Simulation summary

When HfTi2MoO8 (space group Cmmm) is calculated with CHGNet 0.3.0 (machine-learned potential), the lowest optical phonon at the zone centre (negative if imaginary) is -151.7 cm⁻¹.